Si35C33O2 (P1, triclinic), middle pair by GFN1-xTB (tight binding) (remark: doubtful: it includes the strain energy of another functional's geometry) => interaction energy of the pair (negative for attraction) -1.398 eV
Co3CsO6(010) surface (C2/m, monoclinic), 8.4 Å film by r²SCAN+rVV10 => electron affinity 5.29 eV
NaBeP (P4/nmm), (100) surface, 7.5 Å film by DFT-r2SCAN => ionization energy 3.76 eV
Pt3Co, (111) slab, about 11 Å thick, with Ti for the outermost Co by HSE03 => work function 5.29 eV